First-principles data

compound, space group, method, remark, alloy formation enthalpy from the R3m parent compounds MgCdZnTe3 and MgCdZnSe3 [meV per atom]
Cd2Mg2Se5TeZn2, Pm, LDA, doubtful: it includes the strain energy of another functional's geometry, 32.19
Cd2Mg2SeTe5Zn2, Pm, LDA, doubtful: it includes the strain energy of another functional's geometry, -10.02